Simulation summary

compound & symmetry & system & functional & remark & result \\
\hline
Nb4N3 & I4/mmm & interstitial H, most stable site, H next to 6 Nb, H taken from H2 gas & r2SCAN meta-GGA & not checked against measurements & solution energy E$_{sol}$ excluding zero-point energy -0.46 eV; dissolution energy including zero-point vibrational energy -0.45 eV \\
Pd dissolved interstitially in amorphous silicon nitride SiN:H with 20% H & - & charge state +2, E$_F$ at midgap, averaged over the lowest-energy site of each cell & HSE06 on r2SCAN geometries & not checked against measurements; the glass is a bond-switching model; the guest binds to a flaw of the glass in some cells & formation energy with μ_Pd set to the energy of an isolated Pd atom 0.01 eV \\
molybdenum silicide (Mo$_3$Si) & Pm-3n & Pd at the Mo position ($\mathrm{Pd_{Mo}}$), rich limits from the elemental reference phases or the onset of spontaneous vacancy formation, neglecting secondary compound phases & r2SCAN meta-GGA & not checked against measurements & defect formation energy of dissolved Pd, Mo-rich chemical potentials, bulk Pd reference 1.50 eV; defect formation energy of dissolved Pd, Si-rich chemical potentials, bulk Pd reference 1.06 eV \\
IrO2 & P42/mnm & Sn on O's site & r2SCAN meta-GGA & not checked against measurements & solution energy of Sn relative to bulk Sn and O$_2$ 6.27 eV \\
Pd2Si & P-62m & Bi on Si's site, the lowest of the inequivalent sites & r2SCAN meta-GGA & not checked against measurements & solution energy of Bi relative to bulk Bi and bulk Si 1.68 eV \\
tantalum nitride (Ta$_2$N) & P-31m & Ir at the N position ($\mathrm{Ir_{N}}$), most stable of the symmetry-inequivalent sites, chemical-potential limits from the pure elements or the onset of spontaneous vacancies, other compounds neglected & RPBE on r2SCAN geometries & not checked against measurements & defect formation energy of dissolved Ir, Ta-rich chemical potentials, bulk Ir reference 3.94 eV; defect formation energy of dissolved Ir, N-rich chemical potentials, bulk Ir reference 6.29 eV \\
ruthenium silicide (RuSi) & Pm-3m & Br at a vacancy trap on the Si sublattice, Br coordinated by 8 Ru and 6 Si, vacancy formation energy included, Br referenced to Br$_2$ gas and removed Si to elemental Si & PBEsol on rescaled r2SCAN geometries & not checked against measurements & solution energy E$_{sol}$ excluding zero-point energy 4.72 eV; solution energy including r2SCAN zero-point energy 4.74 eV \\
TiN & Fm-3m & P trapped at a vacancy of Ti, P next to 3 N, including the vacancy's formation, P taken from PH3 with release of H2, removed Ti referred to the pure element & RPBE on rescaled r2SCAN geometries & not checked against measurements & solution energy E$_{sol}$ excluding zero-point energy 5.83 eV; solution energy including r2SCAN zero-point energy 5.67 eV \\
Ag & Fm-3m & Ni at a substitutional site ($\mathrm{Ni_{Ag}}$) & PBEsol on r2SCAN geometries & not checked against measurements & solution energy of Ni relative to bulk Ni 0.74 eV \\
Ru$_2$Al$_3$ intermetallic & I4/mmm & Zn at the Ru position ($\mathrm{Zn_{Ru}}$) & RPBE on r2SCAN geometries & not checked against measurements & solution energy of Zn relative to bulk Zn and bulk Ru 1.58 eV \\
NiSi & Pnma & Bi on Ni's site & PBEsol on r2SCAN geometries & not checked against measurements & solution energy of Bi relative to bulk Bi and bulk Ni 6.22 eV \\
nickel silicide (Ni$_3$Si) & Pm-3m & Na at an interstitial site ($\mathrm{Na_{i}}$) & optB86b-vdW on r2SCAN geometries & not checked against measurements; it pushes an atom of Ni off its site & solution energy of Na relative to bulk Na 5.64 eV \\
nickel silicide (Ni$_2$Si) & Pnma & W at an interstitial site ($\mathrm{W_{i}}$) & RPBE on r2SCAN geometries & not checked against measurements; it pushes an atom of Ni off its site & solution energy of W relative to bulk W 3.87 eV \\
non-crystalline Zr$_2$Al$_2$O$_7$ & - & one N2 molecule, at the minimum-energy site of one simulation cell, centre 1.53 Å from the closest atom of the guest-free glass, closest contact N···O = 2.24 Å & r2SCAN on r2SCAN+rVV10 geometries & not checked against measurements; a learned potential made the glass; bonds of the glass change; for the intact gas, which may also react with the glass & energy of solution from the gas phase (negative if energetically favourable) 2.16 eV \\
niobium nitride (Nb$_2$N) & P-31m & Ir at the Nb position ($\mathrm{Ir_{Nb}}$) & optB86b-vdW on r2SCAN geometries & not checked against measurements & solution energy of Ir relative to bulk Ir and bulk Nb 2.64 eV \\
Al$_3$Sc intermetallic & Pm-3m & Br at an interstitial site ($\mathrm{Br_{i}}$), most stable site: Br substituting for Al with the Al atom pushed out, Br with 9 Al and 4 Sc neighbours, Al atoms relaxed off their lattice sites, relative to gaseous Br$_2$ & r2SCAN+rVV10 on rescaled r2SCAN geometries & not checked against measurements & solution energy E$_{sol}$ excluding zero-point energy 4.10 eV; solution energy including r2SCAN zero-point energy 4.11 eV \\
Ti2AlN & P63/mmc & Zn on Al's site & optB86b-vdW on r2SCAN geometries & not checked against measurements & solution energy of Zn relative to bulk Zn and bulk Al 0.52 eV \\
tantalum aluminum carbide (Ta$_2$AlC) & P6$_3$/mmc & Cd at an interstitial site ($\mathrm{Cd_{i}}$) & PBEsol on r2SCAN geometries & not checked against measurements; it pushes an atom of Al off its site & solution energy of Cd relative to bulk Cd 3.02 eV \\
ZrC & Fm-3m & Sb on Zr's site & PBEsol on r2SCAN geometries & not checked against measurements & solution energy of Sb relative to bulk Sb and bulk Zr 6.42 eV \\
an extra Sn atom in amorphous silicon oxycarbide with 9% C and no H & - & charge 0, mean over cells' lowest sites & r2SCAN+rVV10 on r2SCAN geometries & not checked against measurements; the glass is a bond-switching model & solution energy referenced to bulk Sn 0.97 eV; formation energy with μ_Sn set to the energy of an isolated Sn atom -2.41 eV \\
interstitial Sn in Si-rich a-SiN:H (13 at.% H) & - & charge state +4, E$_F$ at midgap, averaged over the lowest-energy site of each cell & r2SCAN+rVV10 on r2SCAN geometries & not checked against measurements; the glass is a bond-switching model; charge or spin leaves the guest in some cells & solution energy referenced to bulk Sn 6.93 eV; formation energy with μ_Sn set to the energy of an isolated Sn atom 3.55 eV \\
RhAl intermetallic & Pm-3m & Zr at the Rh position ($\mathrm{Zr_{Rh}}$) & PBEsol on r2SCAN geometries & not checked against measurements; may not be converged with the cell's size & solution energy of Zr relative to bulk Zr and bulk Rh 3.19 eV \\
zirconium silicide (ZrSi$_2$) & Cmcm & Ni at the Zr position ($\mathrm{Ni_{Zr}}$), rich limits from the elemental reference phases or the onset of spontaneous vacancy formation, neglecting secondary compound phases & RPBE on r2SCAN geometries & not checked against measurements & defect formation energy of dissolved Ni, Zr-rich chemical potentials, bulk Ni reference 2.39 eV; defect formation energy of dissolved Ni, Si-rich chemical potentials, bulk Ni reference 0.73 eV \\
titanium tantalum nitride (TiTaN$_2$) & I4$_1$/amd & H at a vacancy trap on the Ti sublattice, H (1 N neighbours), off-lattice host N, energy incl. vacancy formation, μ_H referenced to H$_2$ gas, μ_Ti to pure Ti & r2SCAN meta-GGA & not checked against measurements; the real crystal is probably full of vacancies, unlike this ideal one & solution energy E$_{sol}$ excluding zero-point energy 1.83 eV; dissolution energy including zero-point vibrational energy 2.03 eV \\
single interstitial La atom in a-GeO$_2$ & - & charge state +3, E$_F$ at midgap, averaged over the lowest-energy site of each cell & HSE06 on r2SCAN geometries & not checked against measurements; a learned potential made the glass & formation energy with μ_La set to the energy of an isolated La atom -9.92 eV \\
titanium aluminum nitride (TiAlN$_2$) & I4$_1$/amd & Cr at the Al position ($\mathrm{Cr_{Al}}$), alloy with ordered site occupancies & RPBE on r2SCAN geometries & not checked against measurements & solution energy of Cr relative to bulk Cr and bulk Al 0.79 eV \\
WN & Pm-3m & La on W's site, rich limits set by the pure elements or spontaneous vacancies, ignoring other compounds & r2SCAN meta-GGA & not checked against measurements & defect formation energy of dissolved La, W-rich chemical potentials, bulk La reference 4.18 eV; defect formation energy of dissolved La, N-rich chemical potentials, bulk La reference 3.22 eV \\
single interstitial Bi atom in a-Ta$_4$N & - & geometry-optimized from the largest cavities, site average & r2SCAN meta-GGA & not checked against measurements; a learned potential made the glass & solution energy referenced to bulk Bi 1.11 eV \\
Ta5N6 & P63/mcm & Bi on N's site & optB86b-vdW on r2SCAN geometries & not checked against measurements & solution energy of Bi relative to bulk Bi and N$_2$ 8.28 eV \\
niobium boride (NbB$_2$) & P6/mmm & F at a vacancy trap on the Nb sublattice, F in 1-fold B coordination, displaced host B, vacancy-formation cost included, F sourced from HF → H$_2$ release, removed Nb to elemental Nb & PBEsol on rescaled r2SCAN geometries & not checked against measurements; the real crystal is probably full of vacancies, unlike this ideal one & solution energy E$_{sol}$ excluding zero-point energy 4.59 eV; solution energy including r2SCAN zero-point energy 4.57 eV \\
amorphous GeS2 & - & one HCl molecule, at one cell's lowest site, centred 3.38 Å from the nearest atom of the undisturbed glass, closest contact H to S 2.23 Å & PBE0-D3(BJ) on r2SCAN+rVV10 geometries & not checked against measurements; a learned potential made the glass; for the intact gas, which may also react with the glass & energy of solution from the gas phase (negative if energetically favourable) -0.45 eV \\
titanium silicide (TiSi$_2$) & Cmcm & Os at the Si position ($\mathrm{Os_{Si}}$), most stable of the symmetry-inequivalent sites, chemical-potential limits from the pure elements or the onset of spontaneous vacancies, other compounds neglected & PBEsol on r2SCAN geometries & not checked against measurements & defect formation energy of dissolved Os, Ti-rich chemical potentials, bulk Os reference -0.25 eV; defect formation energy of dissolved Os, Si-rich chemical potentials, bulk Os reference 0.76 eV \\